AM05 gives TiRh2Co (space group C2/m) a calculated band gap of 0.00 eV. HSE06 hybrid DFT predicts that a nanosheet of Sn$_5$Ge$_3$O$_8$ (space group Pmm2) (2L) has a calculated band gap of 1.02 eV. HSE06 hybrid DFT predicts that the (110) surface plane of TaRuCoGa (space group F-43m) (8.5 Å thick film) has a calculated band gap of 0.00 eV. HISS predicts that the (110) surface plane of yttrium hexaboride (space group Pm-3m) (14.4 Å thick film) has a calculated band gap of 0.00 eV. SOGGA predicts that antimonselite (antimony triselenide) has a calculated band gap of 0.82 eV. Experiment gives it a band gap of 1.2 eV (300 K). HSE06 hybrid DFT predicts that the (100) surface of KMoPO5Cl (space group P4/nmm) (6.4 Å film) has a calculated band gap of 3.05 eV. HSE06 hybrid DFT gives the (10-10) surface plane of MgCd$_2$Se$_3$ (space group P-3m1) (13.7 Å thick film) a calculated band gap of 1.40 eV. OFR2 gives CoRhAs$_2$ (space group P2$_1$/m) a calculated band gap of 0.00 eV. HSE06 hybrid DFT predicts that the (110) surface plane of Co$_4$AgAl$_5$ (space group P4/mmm) (8.0 Å thick film) has a calculated band gap of 0.00 eV. r2SCAN meta-GGA predicts that the (010) surface plane of MgHgS$_2$ (space group Pna2$_1$) (12.2 Å thick film) has a calculated band gap of 2.17 eV. DFT (PBEsol) predicts that the (001) surface of InAlPSb (space group P21/m) (9.7 Å film) has a calculated band gap of 0.00 eV. r2SCAN meta-GGA gives Mn$_{10}$FeOs (space group P1) a calculated band gap of 0.00 eV.